Computed values

compound & symmetry & case & functional & remark & result \\
\hline
SnPb₃SSe₃ & R3m, rhombohedral & neutral Pb vacancy (V_Pb) (site 2 of 3), relative to the pure elements, supercell of 32 atoms & r²SCAN & - & formation energy 1.60 eV \\
Sb₂SSeTe & P1, triclinic & neutral S vacancy (V_S) (site 1 of 3), cell size N_atoms = 30 & HSEsol & - & calculated widest gap near the Fermi level 0.258 eV; calculated gap between filled and empty levels 0.204 eV \\
ordered HfSe₁.₄Te₀.₆ & Cm, monoclinic & - & HISS+SOC & - & calculated widest gap near the Fermi level 0.339 eV; calculated gap between filled and empty levels 0.339 eV \\
fergusonite YNbO4 & C2/c & Si substituting for Nb, 1 in 4 & HSE & doubtful: it includes the strain energy of another functional's geometry & substitution energy 3.63 eV \\